Computed values

1. Si(100)-2×1 saturated with one NH₂ and one H per dimer (NH₂ groups aligned on one side of the row), band of the wag of NH2 bonded to Hf and Si (one mode per cell) at the reacting site after the step N-H* + HfCl4 → N-HfCl3* + HCl, slab model with a cell area of 1.2 nm²: DFT-PBEsol (remark: not checked against measurements; the product may have lower forms) infrared intensity (per cell, field normal to the surface) 19 km/mol
2. hydroxylated α-cristobalite SiO₂(101) (single silanols, 4.9 OH/nm²), band of the O-C stretch of CH3 bonded to O (mixed with the skeletal bend at Hf bonded to five O; the 3rd highest in wavenumber of 3 such; one mode per cell) at the reacting site after the step O-H* + Hf(OMe)4 → O-Hf(OMe)3* + MeOH, slab model with a cell area of 1.6 nm²: DFT-PBEsol (remark: not checked against measurements; the product may have lower forms) infrared intensity (per cell, field normal to the surface) 7.4 km/mol